Relaxed structures from a DFT study of these cases:
- N on O's site with added H near the interface of amorphous HfO2 on amorphous In2O3
- N on O's site near the interface of amorphous HfO2 on amorphous In2O3

They can include metastable forms and reference structures, such as a clean host or a free molecule. Learned potentials proposed many of the starting structures, and made any amorphous part.

A periodic cell (HHf40In52NO157, charge +5, net moment 1 μB), relaxed in r2SCAN:
251
Lattice="11 0 0 0 11 0 0 0 26.2338" pbc="T T T"
Hf 5.309 5.446 0.106
Hf 7.756 8.196 0.248
O 10.879 4.527 0.335
O 9.513 7.193 0.266
O 5.766 9.49 0.293
O 3.706 6.499 0.545
In 9.773 0.234 0.619
O 1.027 0.874 0.55
O 7.65 0.931 0.746
In 1.619 5.687 0.7
O 2.643 3.694 0.969
O 2.651 9.717 1.122
In 4.19 8.372 1.283
In 5.694 0.401 1.394
In 0.656 2.89 1.389
O 3.75 1.308 1.592
O 8.729 9.536 1.605
O 9.846 1.948 1.932
In 7.919 2.86 1.943
In 10.684 8.454 1.9
O 5.499 4.85 1.978
O 6.814 7.599 1.975
O 1.371 7.256 2.167
In 2.102 0.219 2.465
O 6.034 2.217 2.566
In 4.141 3.23 2.564
O 0.833 4.694 2.792
O 8.149 4.67 3.127
O 0.262 10.217 3.163
O 1.245 1.959 3.33
O 4.29 7.696 3.327
In 7.516 9.164 3.308
O 5.772 10.371 3.342
In 6.409 6.136 3.383
In 10.086 5.469 3.551
O 9.709 7.511 3.551
In 2.448 6.593 3.765
In 10.228 1.336 3.975
O 3.386 4.68 4.042
O 8.198 1.823 4.096
In 6.186 1.191 4.485
O 4.192 2.21 4.538
In 1.502 3.661 4.559
O 2.755 10.664 4.575
O 6.855 7.719 4.838
O 10.295 3.509 4.88
In 4.388 9.225 4.86
O 8.659 9.913 4.867
In 8.12 3.776 5.143
In 0.902 9.678 5.106
O 6.271 5.195 5.281
O 2.413 8.123 5.306
O 1.134 5.703 5.419
In 8.96 7.824 5.548
O 9.098 5.726 5.637
In 4.663 3.934 5.683
O 10.803 0.522 5.837
O 6.567 2.695 5.991
O 5.232 0.017 6.087
In 3.264 1.068 6.127
O 1.843 2.714 6.419
O 10.701 8.807 6.629
In 5.913 6.729 6.703
In 10.653 4.848 6.767
In 9.117 10.539 6.777
In 2.392 6.777 6.906
O 4.805 8.459 6.873
O 4.073 5.517 7.025
O 4.239 2.641 7.396
O 7.945 8.68 7.381
In 0.407 1.637 7.595
O 2.019 0.025 7.741
O 9.979 3.128 7.757
In 6.015 9.915 7.81
In 6.155 2 7.9
O 7.61 0.485 7.996
O 1.375 5.182 8.082
In 2.911 3.846 8.415
O 9.616 5.82 8.442
In 0.647 9.431 8.571
O 10.219 10.988 8.602
O 1.954 7.815 8.67
O 7.067 3.579 8.819
O 6.445 6.686 8.819
O 4.88 0.513 8.979
In 8.487 7.449 8.964
O 1.62 2.323 9.351
In 9.044 4.005 9.442
H 3.473 8.399 9.45
In 2.798 0.573 9.672
In 0.659 6.334 9.656
O 10.389 8.098 9.809
O 6.76 9.736 9.868
In 8.605 0.326 9.966
O 4.023 4.494 10.03
In 6.01 4.891 9.978
O 3.939 8.765 10.246
O 9.493 2.183 10.564
In 5.886 7.992 10.643
O 1.399 10.177 10.625
O 10.658 4.88 10.739
In 5.506 0.212 10.973
In 0.472 2.928 11.046
O 7.93 7.458 11.107
O 7.727 4.464 11.275
O 1.865 6.581 11.516
O 3.676 0.884 11.553
O 7.265 0.986 11.664
O 5.526 6.232 11.67
In 2.293 8.568 11.655
O 9.35 10.25 11.727
In 9.772 8.182 11.805
O 2.014 3.984 12.032
In 3.631 5.272 12.02
In 8.331 2.77 12.4
O 5.842 9.523 12.482
In 0.265 10.745 12.507
O 1.026 1.604 12.562
In 7.647 5.997 12.688
In 0.351 5.277 12.869
O 10.223 3.535 13.009
O 0.488 8.705 12.974
In 3.006 2.275 13.105
O 4.603 3.607 13.065
O 9.634 6.68 13.232
O 3.858 8.698 13.182
In 7.941 10.651 13.312
N 4.928 9.535 13.47
O 9.074 1.379 13.876
O 7.146 3.244 14.138
O 3.891 5.933 14.232
Hf 10.998 2.267 14.544
O 1.488 3.595 14.515
O 6.777 5.827 14.504
O 0.355 0.18 14.562
O 8.81 9.103 14.592
O 3.573 0.913 14.659
O 0.798 6.255 14.67
Hf 5.404 4.168 14.806
O 6.905 0.23 15.063
Hf 4.341 7.856 15.124
Hf 10.568 7.873 15.057
Hf 2.337 5.194 15.539
Hf 7.929 2.096 15.637
O 1.335 8.643 15.622
In 2.059 10.714 15.562
O 9.703 3.334 15.731
O 6.154 8.164 15.704
O 3.622 3.664 15.938
Hf 4.961 0.522 16.138
O 3.792 9.561 16.122
O 9.297 6.374 16.177
O 5.892 2.433 16.258
Hf 7.244 6.653 16.408
Hf 8.112 9.911 16.432
O 9.142 0.67 16.533
O 0.94 1.743 16.513
O 3.279 6.904 16.545
O 5.722 5.249 16.655
O 10.11 9.29 16.906
Hf 9.407 4.571 17.278
O 1.573 4.724 17.326
O 6.264 10.523 17.37
O 7.984 3.12 17.486
Hf 2.18 8.284 17.5
O 3.618 0.969 17.565
Hf 2.508 2.85 17.628
Hf 10.869 0.446 17.681
O 7.826 8.234 17.658
O 1.577 10.259 17.731
Hf 6.197 3.89 18.006
O 0.565 7.25 18.076
O 7.659 5.513 18.209
O 4.341 3.267 18.501
O 10.528 4.305 18.829
Hf 9.9 8.439 18.812
O 8.48 10.247 18.791
O 1.389 1.444 19.01
O 9.931 1.528 19.062
Hf 6.54 9.546 19.086
O 3.049 8.884 19.279
Hf 1.149 5.629 19.39
O 5.777 7.728 19.383
Hf 2.896 10.987 19.407
O 3.077 6.146 19.504
O 2.077 3.695 19.598
O 4.94 10.602 19.831
O 8.949 7.121 19.917
O 6.046 4.395 20.04
O 10.642 9.814 20.029
Hf 0.178 2.79 20.177
Hf 7.071 6.3 20.244
Hf 8.797 0.537 20.437
Hf 4.035 3.523 20.479
O 7.121 1.719 20.553
O 0.43 7.273 20.6
Hf 3.978 7.474 20.555
O 3.628 1.55 20.754
O 7.139 10.149 21.009
O 0.269 4.78 21.174
O 1.918 10.604 21.236
O 8.369 5.032 21.287
O 9.5 2.387 21.356
Hf 5.561 0.655 21.513
O 5.442 6.538 21.594
Hf 0.845 8.943 21.7
Hf 7.401 3.386 21.836
Hf 9.823 6.437 21.847
O 3.154 4.62 21.903
O 1.024 2.319 21.997
O 7.743 7.509 21.99
O 5.315 2.757 22.113
O 2.723 7.856 22.078
O 9.311 10.992 22.302
O 9.985 8.435 22.577
O 4.211 10.784 22.697
Hf 2.429 0.948 22.82
Hf 7.995 9.463 22.87
Hf 1.269 4.34 23.018
O 6.446 4.668 23.232
Hf 10.18 1.656 23.285
O 0.462 6.314 23.26
O 6.728 0.231 23.444
O 8.178 2.681 23.495
Hf 4.391 4.301 23.533
Hf 6.581 6.68 23.483
O 6.152 8.715 23.688
O 2.913 2.748 23.77
O 1.146 8.914 23.805
O 0.778 0.476 23.855
O 8.966 6.238 23.892
O 10.7 3.532 23.971
Hf 2.619 7.225 24.098
O 4.636 6.282 24.167
O 2.493 5.162 24.411
Hf 5.012 10.233 24.523
Hf 10.435 7.812 24.679
O 3.123 0.367 24.82
O 8.589 8.991 24.765
O 9.273 1 24.988
O 3.501 8.841 24.988
Hf 7.358 1.715 25.079
In 9.333 4.641 25.22
O 4.885 3.738 25.443
O 5.438 1.053 25.537
Hf 1.716 10.081 25.513
O 6.804 6.582 25.62
O 1.219 7.266 25.615
In 3.423 2.176 25.851
O 7.797 3.534 26.116
O 10.866 9.487 26.199

A periodic cell (HHf40In52NO157, charge +5, net moment 1 μB), relaxed in r2SCAN:
251
Lattice="11 0 0 0 11 0 0 0 26.2338" pbc="T T T"
Hf 5.252 5.437 0.109
O 10.924 4.455 0.219
Hf 7.726 8.171 0.238
O 9.47 7.156 0.273
O 5.747 9.489 0.279
O 1.018 0.807 0.549
In 9.743 0.191 0.596
O 3.658 6.493 0.583
O 7.632 0.901 0.736
In 1.582 5.65 0.768
O 2.669 3.653 0.962
O 2.625 9.636 1.141
In 0.648 2.821 1.333
In 4.231 8.35 1.327
In 5.685 0.39 1.392
O 3.741 1.262 1.602
O 8.697 9.505 1.594
O 9.845 1.884 1.912
In 7.935 2.831 1.941
In 10.651 8.431 1.918
O 5.502 4.846 1.981
O 6.683 7.622 1.962
O 1.217 7.122 2.31
In 2.099 0.163 2.468
O 6.031 2.216 2.55
In 4.133 3.22 2.559
O 0.769 4.52 2.674
O 8.236 4.65 3.112
O 0.276 10.141 3.199
O 1.244 1.886 3.34
In 6.571 6.072 3.333
In 7.513 9.15 3.304
O 5.779 10.367 3.349
O 4.168 7.773 3.377
O 9.537 7.482 3.498
In 10.194 5.496 3.582
In 2.431 6.628 3.905
In 10.226 1.32 3.97
O 8.195 1.796 4.066
O 3.348 4.671 4.071
In 6.194 1.183 4.475
O 4.212 2.2 4.53
In 1.461 3.634 4.507
O 2.758 10.649 4.603
O 6.836 7.711 4.819
O 8.681 9.912 4.85
O 10.277 3.441 4.911
In 4.405 9.242 4.878
In 8.162 3.76 5.14
O 0.873 5.691 5.125
O 6.316 5.161 5.219
In 0.918 9.688 5.16
In 8.983 7.831 5.528
O 2.4 8.11 5.487
In 4.688 3.947 5.654
O 9.041 5.736 5.717
O 10.819 0.535 5.848
O 6.585 2.677 5.968
In 3.275 1.096 6.109
O 5.225 10.955 6.096
O 1.865 2.784 6.425
In 6.097 6.717 6.661
O 10.687 8.842 6.678
In 10.721 4.973 6.759
In 9.111 10.565 6.757
O 4.796 8.373 6.928
O 4.231 5.531 7.053
In 2.893 7.118 7.235
O 7.915 8.654 7.311
O 4.26 2.655 7.38
In 0.424 1.687 7.582
O 2.05 0.059 7.724
O 10.124 3.26 7.808
In 6.03 9.914 7.834
In 6.204 2.055 7.902
O 7.627 0.51 7.954
O 1.529 5.45 7.956
In 2.9 3.912 8.331
O 9.707 5.897 8.484
O 10.241 0.053 8.586
In 0.633 9.501 8.584
O 7.125 3.68 8.724
O 6.513 6.696 8.801
O 2.029 7.979 8.914
O 4.976 0.62 9.02
In 8.531 7.525 8.952
O 1.686 2.361 9.367
In 9.082 4.049 9.46
In 2.896 0.634 9.607
In 0.645 6.341 9.646
O 10.421 8.162 9.827
O 7.031 9.692 9.79
In 5.999 4.898 9.925
In 8.648 0.309 9.979
O 3.995 4.527 9.988
O 4.392 9.254 10.263
O 9.504 2.189 10.541
In 5.997 7.988 10.634
O 1.537 10.245 10.643
O 10.713 4.858 10.748
In 5.59 10.992 10.932
In 2.655 8.498 11.008
In 0.502 2.888 11.093
O 7.984 7.396 11.095
O 7.704 4.425 11.25
O 1.946 6.663 11.445
O 3.795 0.933 11.614
O 5.526 6.229 11.615
O 7.261 0.936 11.652
O 9.435 10.267 11.748
In 9.778 8.162 11.832
In 3.619 5.308 11.993
O 1.964 4.066 12.13
H 3.422 0.323 12.269
In 8.294 2.723 12.369
In 0.41 10.638 12.525
O 1.124 1.556 12.594
O 6.064 9.434 12.559
In 7.634 5.946 12.677
In 0.275 5.234 12.943
O 10.21 3.444 12.972
O 4.59 3.646 13.035
O 0.311 8.651 13.147
O 3.98 8.684 13.051
O 9.595 6.593 13.221
In 7.969 10.607 13.322
In 2.884 2.542 13.45
N 4.995 9.521 13.42
O 9.016 1.371 13.895
O 7.137 3.266 14.118
O 3.857 5.955 14.219
O 6.732 5.849 14.484
O 0.313 0.139 14.565
O 3.527 0.883 14.6
Hf 10.898 2.198 14.563
O 1.345 3.619 14.592
O 8.75 9.078 14.645
O 0.768 6.251 14.711
Hf 5.404 4.197 14.779
Hf 10.591 7.931 15.013
O 6.879 0.233 15.07
Hf 4.302 7.894 15.066
Hf 7.869 2.092 15.633
Hf 2.327 5.247 15.567
In 2.022 10.739 15.608
O 9.65 3.321 15.732
O 6.095 8.16 15.704
O 1.34 8.657 15.657
O 3.559 3.629 15.81
Hf 4.937 0.5 16.113
O 3.784 9.6 16.077
O 5.841 2.442 16.228
O 9.229 6.335 16.188
Hf 7.202 6.659 16.403
Hf 8.081 9.921 16.445
O 9.119 0.684 16.526
O 0.907 1.699 16.506
O 3.27 6.931 16.529
O 5.677 5.24 16.636
O 10.098 9.329 16.936
Hf 9.346 4.562 17.277
O 1.617 4.737 17.355
O 6.221 10.523 17.373
O 3.581 0.969 17.533
O 7.927 3.104 17.49
Hf 2.159 8.268 17.527
Hf 2.452 2.828 17.634
Hf 10.82 0.407 17.7
O 7.797 8.234 17.656
O 1.563 10.243 17.761
Hf 6.146 3.887 17.993
O 0.537 7.244 18.09
O 7.595 5.506 18.213
O 4.28 3.279 18.47
O 10.516 4.295 18.8
Hf 9.867 8.423 18.811
O 8.439 10.249 18.787
O 1.36 1.442 18.998
O 9.898 1.515 19.064
Hf 6.503 9.537 19.087
O 3.044 8.877 19.291
Hf 1.12 5.618 19.399
O 5.748 7.72 19.396
Hf 2.87 10.976 19.411
O 3.044 6.149 19.503
O 2.041 3.68 19.607
O 4.913 10.604 19.824
O 8.918 7.1 19.915
O 5.999 4.374 20.033
O 10.607 9.8 20.022
Hf 0.142 2.781 20.175
Hf 7.037 6.282 20.242
Hf 8.759 0.524 20.436
Hf 4.001 3.507 20.468
O 7.087 1.702 20.551
O 0.401 7.26 20.616
Hf 3.949 7.46 20.574
O 3.598 1.537 20.747
O 7.105 10.129 21.01
O 0.231 4.764 21.171
O 1.889 10.583 21.23
O 8.337 5.013 21.28
O 9.466 2.369 21.35
Hf 5.53 0.641 21.517
O 5.412 6.517 21.602
Hf 0.816 8.925 21.717
Hf 7.368 3.368 21.832
O 3.126 4.598 21.893
Hf 9.787 6.42 21.851
O 0.999 2.295 21.985
O 7.715 7.489 21.991
O 5.284 2.738 22.11
O 2.689 7.834 22.094
O 9.279 10.966 22.294
O 9.957 8.415 22.59
O 4.179 10.765 22.694
Hf 2.398 0.927 22.823
Hf 7.965 9.44 22.869
Hf 1.24 4.318 23.015
O 6.418 4.65 23.223
Hf 10.153 1.626 23.271
O 0.424 6.285 23.276
O 6.699 0.204 23.442
O 8.141 2.652 23.485
Hf 4.364 4.281 23.528
Hf 6.557 6.655 23.49
O 6.126 8.69 23.691
O 0.748 0.443 23.841
O 2.892 2.72 23.768
O 1.115 8.876 23.827
O 10.652 3.507 23.921
O 8.924 6.217 23.892
Hf 2.587 7.195 24.121
O 4.611 6.261 24.184
O 2.478 5.133 24.393
Hf 4.985 10.209 24.521
Hf 10.411 7.775 24.695
O 3.093 0.337 24.829
O 8.56 8.966 24.771
O 9.249 0.973 24.975
O 3.481 8.816 24.983
Hf 7.334 1.696 25.075
In 9.315 4.612 25.204
O 4.881 3.722 25.433
O 5.412 1.04 25.529
Hf 1.706 10.036 25.534
O 6.767 6.554 25.632
O 1.194 7.227 25.65
In 3.434 2.146 25.847
O 7.801 3.497 26.116
O 10.842 9.444 26.211

A periodic cell (HHf40In52NO157, charge +4), relaxed in r2SCAN:
251
Lattice="11 0 0 0 11 0 0 0 26.2338" pbc="T T T"
Hf 5.255 5.437 0.122
O 10.933 4.439 0.216
O 9.471 7.139 0.283
Hf 7.728 8.156 0.253
O 5.745 9.485 0.289
In 9.745 0.174 0.614
O 1.014 0.797 0.553
O 3.662 6.501 0.57
O 7.631 0.885 0.747
In 1.581 5.644 0.798
O 2.667 3.652 0.972
O 2.648 9.643 1.144
In 0.644 2.813 1.347
In 5.677 0.386 1.408
In 4.239 8.339 1.364
O 3.731 1.262 1.612
O 8.695 9.486 1.604
O 9.836 1.874 1.921
In 10.657 8.416 1.94
In 7.922 2.817 1.964
O 5.483 4.844 1.994
O 6.658 7.607 1.959
O 1.263 7.146 2.307
In 2.097 0.156 2.487
O 6.015 2.207 2.564
In 4.121 3.216 2.584
O 0.757 4.532 2.675
O 8.201 4.632 3.125
O 0.279 10.131 3.201
O 1.236 1.888 3.335
In 7.498 9.145 3.315
In 6.549 6.064 3.358
O 4.163 7.769 3.408
O 5.766 10.362 3.357
O 9.545 7.46 3.498
In 10.159 5.46 3.606
In 2.417 6.628 3.94
In 10.206 1.317 3.98
O 8.168 1.786 4.079
O 3.336 4.668 4.088
In 6.169 1.173 4.508
In 1.442 3.634 4.518
O 4.198 2.201 4.554
O 2.74 10.653 4.615
O 6.834 7.698 4.805
O 8.706 9.912 4.824
O 10.254 3.425 4.875
In 4.388 9.243 4.912
O 0.85 5.686 5.128
In 8.142 3.742 5.176
In 0.902 9.693 5.18
O 6.305 5.157 5.251
In 8.984 7.825 5.53
O 2.385 8.112 5.51
In 4.675 3.944 5.692
O 9.035 5.722 5.688
O 10.796 0.538 5.853
O 6.561 2.662 6.003
In 3.256 1.096 6.14
O 5.196 10.944 6.116
O 1.841 2.789 6.419
In 6.109 6.728 6.691
O 10.678 8.848 6.692
In 10.702 5.029 6.787
In 9.077 10.549 6.762
O 4.783 8.371 6.942
O 4.207 5.535 7.063
O 7.886 8.637 7.244
In 2.902 7.146 7.276
O 4.227 2.647 7.421
In 0.376 1.714 7.574
O 2.045 0.088 7.745
O 10.066 3.301 7.779
In 5.976 9.907 7.929
O 7.6 0.499 7.95
In 6.178 2.047 7.956
O 1.501 5.482 7.967
In 2.874 3.942 8.346
O 9.645 5.972 8.466
O 10.209 0.075 8.583
In 0.625 9.541 8.618
O 7.06 3.738 8.689
O 6.496 6.73 8.811
O 2.018 8.003 8.936
In 8.462 7.629 8.987
O 5.029 0.579 9.065
O 1.609 2.409 9.312
In 9.004 4.111 9.423
In 2.88 0.703 9.627
In 0.607 6.396 9.642
O 7.159 9.562 9.748
O 10.387 8.2 9.836
In 5.973 4.971 9.926
In 8.578 0.283 9.978
O 3.972 4.59 9.981
O 4.418 9.275 10.265
O 9.414 2.214 10.492
O 1.494 10.241 10.615
O 10.636 4.91 10.715
In 6.019 8.074 10.818
In 0.393 2.93 10.995
In 5.4 0.063 11.139
In 2.666 8.543 11.055
O 7.664 4.41 11.249
O 7.987 7.357 11.158
O 3.664 1.087 11.515
O 1.893 6.69 11.459
O 7.215 0.918 11.647
O 5.515 6.244 11.644
In 9.767 8.175 11.845
O 9.42 10.275 11.759
O 1.941 4.072 11.965
In 3.6 5.346 11.991
In 8.282 2.697 12.35
O 0.968 1.606 12.495
In 0.422 10.64 12.486
O 6.06 9.47 12.605
In 7.674 5.9 12.7
In 0.312 5.263 12.868
In 2.905 2.417 13.015
O 10.175 3.511 12.968
O 4.564 3.65 13.031
O 3.856 8.602 12.996
O 9.625 6.6 13.242
O 0.31 8.664 13.152
In 7.933 10.581 13.311
N 4.768 9.626 13.41
H 3.995 0.121 13.812
O 9.047 1.355 13.883
O 7.119 3.224 14.105
O 3.909 5.925 14.199
O 0.469 0.206 14.514
O 3.663 0.831 14.452
Hf 10.973 2.247 14.489
O 1.493 3.565 14.468
O 6.753 5.806 14.498
O 0.806 6.222 14.678
O 8.814 9.088 14.664
Hf 5.389 4.167 14.77
Hf 4.375 7.949 14.927
Hf 10.615 7.896 14.981
O 6.907 0.218 15.088
Hf 2.376 5.231 15.518
Hf 7.922 2.084 15.609
O 6.166 8.183 15.642
O 9.706 3.322 15.714
O 1.317 8.678 15.678
In 2.056 10.752 15.68
O 3.598 3.627 15.9
O 3.806 9.613 16.075
Hf 5.032 0.463 16.193
O 9.235 6.336 16.179
O 5.88 2.404 16.255
Hf 7.201 6.655 16.396
O 3.293 6.96 16.434
Hf 8.129 9.894 16.449
O 9.135 0.68 16.542
O 0.939 1.71 16.507
O 5.692 5.223 16.642
O 10.117 9.367 17.004
Hf 9.378 4.564 17.252
O 1.612 4.747 17.314
O 6.265 10.518 17.411
O 3.553 0.953 17.45
O 7.963 3.115 17.461
Hf 2.208 8.242 17.495
Hf 2.488 2.859 17.603
Hf 10.841 0.426 17.697
O 7.806 8.228 17.666
O 1.57 10.225 17.799
Hf 6.173 3.869 17.984
O 0.567 7.246 18.086
O 7.612 5.498 18.22
O 4.324 3.201 18.493
O 10.533 4.288 18.792
O 8.452 10.232 18.836
Hf 9.916 8.428 18.854
O 1.381 1.435 19.013
O 9.912 1.507 19.078
Hf 6.535 9.515 19.121
O 3.082 8.867 19.281
Hf 1.13 5.616 19.375
O 5.761 7.706 19.409
Hf 2.869 10.96 19.425
O 3.053 6.155 19.472
O 2.066 3.69 19.585
O 4.934 10.621 19.811
O 8.924 7.101 19.923
O 6.016 4.358 20.033
O 10.603 9.807 20.098
Hf 0.166 2.778 20.17
Hf 7.051 6.261 20.236
Hf 8.789 0.506 20.459
Hf 4.021 3.484 20.471
O 7.111 1.686 20.571
O 0.396 7.274 20.601
Hf 3.954 7.444 20.573
O 3.602 1.522 20.771
O 7.103 10.115 21.041
O 0.251 4.769 21.16
O 1.915 10.56 21.236
O 8.352 5.003 21.287
O 9.494 2.36 21.362
Hf 5.542 0.631 21.523
O 5.421 6.5 21.601
Hf 0.824 8.915 21.741
Hf 7.385 3.356 21.84
O 3.142 4.591 21.885
Hf 9.793 6.418 21.855
O 1.023 2.296 21.984
O 7.724 7.48 22.001
O 5.301 2.727 22.113
O 2.695 7.818 22.096
O 9.276 10.965 22.33
O 9.961 8.408 22.609
O 4.195 10.755 22.705
Hf 2.418 0.925 22.826
Hf 7.971 9.431 22.892
Hf 1.251 4.319 23.004
O 6.429 4.64 23.228
Hf 10.168 1.624 23.284
O 0.438 6.286 23.263
O 6.71 0.195 23.469
O 8.152 2.644 23.497
Hf 4.372 4.279 23.529
Hf 6.562 6.645 23.491
O 6.133 8.681 23.706
O 0.761 0.436 23.833
O 2.911 2.713 23.77
O 1.121 8.867 23.845
O 10.663 3.511 23.915
O 8.938 6.207 23.9
Hf 2.594 7.188 24.134
O 4.618 6.259 24.181
O 2.49 5.125 24.381
Hf 4.992 10.203 24.541
Hf 10.415 7.763 24.71
O 3.101 0.339 24.836
O 8.567 8.96 24.792
O 9.268 0.979 24.996
O 3.482 8.817 24.982
Hf 7.344 1.685 25.09
In 9.319 4.598 25.212
O 4.882 3.727 25.438
O 5.415 1.043 25.544
Hf 1.715 10.038 25.549
O 6.775 6.54 25.632
O 1.192 7.196 25.653
In 3.442 2.149 25.859
O 7.803 3.486 26.129
O 10.853 9.427 26.225

A periodic cell (HHf40In52NO157, charge +5, net moment 1 μB), relaxed in r2SCAN:
251
Lattice="11 0 0 0 11 0 0 0 26.2338" pbc="T T T"
O 10.875 9.42 0
O 10.922 4.362 0.063
Hf 5.314 5.436 0.14
O 9.502 7.154 0.337
Hf 7.741 8.16 0.264
O 5.796 9.479 0.268
O 1.052 0.745 0.545
In 9.736 0.146 0.602
O 3.725 6.505 0.618
O 7.647 0.86 0.703
In 1.671 5.64 0.802
O 2.647 3.641 0.962
O 2.699 9.595 1.184
In 0.69 2.72 1.297
In 5.699 0.366 1.406
In 4.346 8.339 1.427
O 3.737 1.254 1.583
O 8.692 9.476 1.634
O 9.852 1.866 1.858
In 10.67 8.424 1.94
In 7.923 2.848 1.963
O 5.505 4.777 1.998
O 6.624 7.589 1.951
O 1.232 7.104 2.34
O 0.556 4.533 2.448
In 2.132 0.131 2.494
O 6.051 2.122 2.579
In 4.168 3.141 2.595
O 8.206 4.713 3.093
O 0.256 10.152 3.184
O 1.258 1.901 3.289
O 5.703 10.266 3.299
In 6.499 6.053 3.364
In 7.518 9.108 3.356
O 4.234 7.679 3.462
In 10.13 5.533 3.582
O 9.547 7.606 3.608
In 10.206 1.358 3.946
In 2.453 6.62 3.936
O 8.217 1.972 3.977
O 3.304 4.614 4.023
In 6.369 1.005 4.539
O 4.244 2.135 4.544
In 1.436 3.627 4.46
O 2.738 10.628 4.585
O 6.896 7.645 4.835
O 10.306 3.437 4.859
In 4.392 9.229 4.915
O 8.143 10.419 4.854
O 0.846 5.663 5.028
In 0.903 9.689 5.15
In 8.133 3.752 5.163
O 6.291 5.105 5.241
O 2.367 8.104 5.49
In 8.966 7.726 5.635
In 4.692 3.849 5.67
O 9.059 5.659 5.664
O 10.774 0.516 5.793
O 6.605 2.573 5.999
In 3.277 1.067 6.119
O 5.185 10.892 6.122
O 1.845 2.78 6.383
O 10.6 8.855 6.587
In 10.727 4.931 6.735
In 6.058 6.654 6.695
In 9.034 10.573 6.719
O 4.774 8.321 6.939
O 4.174 5.473 6.995
In 2.89 7.096 7.227
O 7.912 8.653 7.231
O 4.229 2.599 7.43
In 0.386 1.683 7.542
O 2.032 0.074 7.706
O 10.033 3.238 7.735
O 1.487 5.452 7.911
In 5.994 9.874 7.918
O 7.587 0.475 7.995
In 6.176 2.012 7.973
In 2.864 3.909 8.324
O 9.644 5.941 8.401
O 10.191 0.058 8.526
In 0.595 9.541 8.592
O 7.039 3.733 8.663
O 6.503 6.691 8.771
O 1.986 7.987 8.845
In 8.456 7.597 8.974
O 5.02 0.496 9.085
O 1.595 2.391 9.297
In 8.999 4.056 9.397
In 2.882 0.701 9.613
In 0.546 6.335 9.588
O 7.184 9.486 9.723
O 10.391 8.175 9.807
O 3.948 4.628 9.938
In 5.962 4.965 9.924
In 8.594 0.24 9.98
O 9.43 2.173 10.487
O 4.447 9.249 10.474
O 1.497 10.223 10.553
O 10.613 4.848 10.679
In 6.097 8.074 10.891
In 2.618 8.462 10.876
In 0.408 2.889 11.031
O 8.035 7.265 11.111
In 5.385 0.081 11.212
O 7.636 4.349 11.219
O 1.832 6.655 11.384
O 3.698 1.186 11.47
O 7.234 0.87 11.63
O 5.486 6.25 11.646
O 9.49 10.263 11.746
In 9.78 8.152 11.836
O 1.923 4.037 12.006
In 3.562 5.31 11.967
In 8.284 2.656 12.333
In 0.501 10.598 12.535
O 0.996 1.574 12.56
In 7.715 5.831 12.665
O 6.356 9.427 12.656
In 0.3 5.244 12.901
O 10.17 3.485 12.959
In 2.952 2.342 13.114
O 4.535 3.695 13.056
O 9.62 6.574 13.226
O 0.243 8.651 13.215
N 3.29 8.868 13.166
O 2.835 10.021 13.178
In 8.056 10.594 13.343
H 6.087 8.983 13.49
O 9.076 1.364 13.905
O 7.072 3.064 14.065
O 3.684 6.001 14.136
Hf 10.963 2.239 14.517
O 1.45 3.599 14.487
O 6.829 5.61 14.454
O 0.401 0.185 14.606
O 3.663 1.047 14.696
O 0.725 6.22 14.749
O 8.783 9.073 14.738
Hf 5.421 4.079 14.782
Hf 4.053 7.849 15.005
O 6.95 0.215 15.13
Hf 10.617 7.928 15.057
O 5.949 7.987 15.123
Hf 2.297 5.175 15.533
Hf 7.941 2.101 15.641
O 1.459 8.653 15.649
In 2.143 10.775 15.564
O 9.687 3.374 15.708
O 3.589 3.662 15.949
O 3.897 9.646 16.081
Hf 5.01 0.552 16.18
O 9.185 6.407 16.179
Hf 7.129 6.706 16.239
O 5.903 2.488 16.266
O 0.982 1.789 16.519
Hf 8.171 9.972 16.504
O 9.21 0.735 16.573
O 5.68 5.266 16.59
O 3.288 6.882 16.572
O 10.134 9.271 17.023
Hf 9.363 4.635 17.252
O 1.58 4.739 17.36
O 7.383 8.326 17.437
O 7.977 3.166 17.484
Hf 2.227 8.281 17.541
O 6.345 10.735 17.488
O 3.623 0.983 17.603
Hf 2.534 2.867 17.631
Hf 10.934 0.5 17.668
O 1.594 10.25 17.784
Hf 6.192 3.948 17.974
O 0.627 7.252 18.099
O 7.584 5.577 18.182
O 4.352 3.3 18.515
O 10.504 4.322 18.817
O 8.524 10.107 18.842
O 1.392 1.454 19.036
Hf 10.084 8.481 18.974
O 9.936 1.501 19.087
Hf 6.535 9.546 19.078
O 3.095 8.89 19.312
Hf 1.164 5.607 19.366
Hf 2.92 10.997 19.423
O 3.081 6.154 19.538
O 5.756 7.746 19.473
O 2.082 3.7 19.616
O 8.918 7.186 19.852
O 4.951 10.619 19.858
O 6.076 4.386 20.051
Hf 0.167 2.804 20.171
Hf 7.069 6.301 20.211
O 10.644 9.894 20.226
Hf 8.836 0.481 20.458
Hf 4.059 3.528 20.486
O 7.17 1.702 20.596
O 0.386 7.362 20.588
Hf 3.98 7.468 20.606
O 3.643 1.563 20.781
O 7.153 10.137 21.029
O 0.275 4.814 21.17
O 8.394 5.046 21.271
O 1.975 10.581 21.271
O 9.52 2.379 21.391
Hf 5.589 0.659 21.515
O 5.443 6.494 21.625
Hf 7.44 3.389 21.833
Hf 9.821 6.469 21.843
Hf 0.875 8.968 21.812
O 3.167 4.614 21.917
O 1.04 2.339 22.006
O 7.763 7.502 21.991
O 5.356 2.768 22.12
O 2.711 7.838 22.133
O 9.29 0.002 22.358
O 9.988 8.436 22.647
O 4.25 10.802 22.722
Hf 2.464 0.948 22.824
Hf 8.005 9.448 22.891
Hf 1.296 4.352 23.002
Hf 10.229 1.625 23.286
O 6.486 4.663 23.259
O 0.458 6.304 23.263
O 6.769 0.234 23.482
Hf 4.421 4.296 23.539
Hf 6.575 6.677 23.475
O 8.242 2.781 23.566
O 6.154 8.712 23.677
O 0.793 0.418 23.796
O 2.967 2.726 23.775
O 8.967 6.22 23.89
O 1.145 8.852 23.903
O 10.779 3.505 24.044
O 4.644 6.277 24.198
Hf 2.627 7.192 24.154
O 2.514 5.134 24.409
Hf 5.01 10.207 24.544
Hf 10.436 7.746 24.742
O 3.111 0.333 24.841
O 8.577 8.947 24.806
O 9.311 0.999 24.99
In 9.138 4.495 25.031
O 3.517 8.819 24.996
Hf 7.364 1.653 25.072
O 5.428 1.047 25.541
O 4.897 3.747 25.451
O 6.823 6.538 25.621
Hf 1.762 10.023 25.586
O 1.215 7.159 25.682
In 3.486 2.154 25.843
O 7.738 3.487 26.154
